DFT results

According to DFT (PBEsol), indium atoms randomly occupying copper lattice sites in Cu (Fm-3m) (concentration of 5.8 per 100 host sites) has a typical distance from In to the nearest In of 3.31 Å, a typical distance from In to the nearest Cu of 2.58 Å and a typical distance from Cu to the nearest Cu of 2.48 Å.